First-principles data

Compound & Case & Theory & Remark & Result \\
\hline
reaction Si2H6* → 2 SiH3* on Ni/Si-terminated NiSi(111) precovered with 1.3 iPr-amd per nm² & 1.54 nm² cell, iPr-amd: N,N'-diisopropylacetamidinate & RPBE//rev-vdW-DF2 & any barrier to entering the layer is left out & transition-state energy referenced to the vapor-phase reactant 1.44 eV \\
amorphous In-Ga-Zn-O (In:Ga:Zn = 1:3:2) & O atom (bonded to 2 Ga and 1 Zn; 4.00 Å from the defect) at interstitial H (charge +1; as a hydroxyl; nearest metals Ga at 2.3 Å, Ga at 2.4 Å, Zn at 2.5 Å, Zn at 2.9 Å and Ga at 3.1 Å) & HSE06 on r2SCAN geometries & such values missed their lab check; a learned potential made the glass; includes a lasting rearrangement of the glass & C_Q (e²qQ/h) of ¹⁷O 5.73 MHz \\
the first transition state in the aqueous oxidation of the Si-H bond of Si(SiH3)(OH)2-H (a cluster model of silicon) by ClO⁻ & 3 further explicit waters, etchant at 1 mol/L, multistep oxidation; at this point: Si-O forms & B3LYP-D4/C-PCM & - & Si–H(leaving group) distance 1.479 Å; magnitude of the imaginary wavenumber 57 cm^-1; silicon–oxygen separation along the forming bond 2.263 Å; angle between the incoming and leaving groups at the reaction center 79 deg \\
CH₂CF₂* dissociation to CHCF₂* + H* at the (100) surface of iridium & - & harmonic transition-state theory on optB88-vdW//rev-vdW-DF2 & the same calculation in rev-vdW-DF2 missed its lab check on barriers & log10 of the forward rate coefficient in s⁻¹ at 200 °C 8.7; log10 of the forward rate coefficient in s⁻¹ at 300 °C 9.4; log10 of the forward rate coefficient in s⁻¹ at 400 °C 9.9; log10(k_rev/s⁻¹) at 300 °C, per site at unit coverages 7.4; log10 of the reaction probability per gas-surface collision at 300 °C 0.0 \\
amorphous In-Ga-Zn oxide (In:Ga:Zn = 3:2:1) & Ga atom (bonded to 4 O; to 5 O without the defect; 2.97 Å from the defect) at interstitial H (charge -1; as a hydroxyl; nearest metals Ga at 2.3 Å, Zn at 2.6 Å, In at 2.7 Å, Ga at 2.7 Å and Ga at 3.0 Å) & LAK on r2SCAN geometries & such values missed their lab check; a learned potential made the glass; it may ionize in a larger cell; metals trap two of the electrons, and in HSE06 such forms are almost never as stable as charge +1 & ⁷¹Ga C_Q 20.4 MHz \\
clean β-Ga₂O₃(010) slab & surface Ga atom (bonded to 3 O, and to Br of the adsorbate; 0.1 Å below the adsorbate-free surface's top heavy atom; Ga-O 1.81 to 1.87 Å, Ga-adsorbate Br 2.41 Å) beside reacted HBr (split into Br (on Ga) and H (on O)), adsorbed at an areal density of 0.73/nm² & r2SCAN ΔSCF on r2SCAN+rVV10 geometries & its lab check passed, but had no case like this; the surface is metastable, as it has a lower form; other products may be lower & Ga 2p3/2 binding energy shift relative to the substrate peak 0.91 eV; Ga 2p3/2 initial-state shift vs. the substrate line 0.98 eV; Ga 2p3/2 XPS shift due to final-state effects, measured from the substrate's own peak -0.07 eV \\
Co(CO)₃(NO)(ads) on (Al,Co)-terminated CoAl(110) with CH₃(ads) already present at 4.4 nm⁻² & surface cell area 0.91 nm² & rev-vdW-DF2 & this method missed its lab check on clean surfaces; the layer rearranges into a higher form than its reference, and a lower one may exist; an adsorbed state may be short-lived & adsorption energy penalty vs. the clean surface (positive = weaker binding) 0.44 eV \\
V_O near the orthorhombic Hf₀.₅Zr₀.₅O₂(100)/amorphous Al₂O₃ interface & within a-Al₂O₃, 3.9 Å beyond interface 2, first shell of 3 Al & r2SCAN & one site in one model; a nearby site is lower; a lower state of another sort isn't counted; includes a wider rearrangement of the stack; not converged with the cell's size; a lower structure may be missing; the same calculation in HSE06 missed its lab check & CTL (+2/0) relative to the o-Hf₀.₅Zr₀.₅O₂ VBM 3.40 eV \\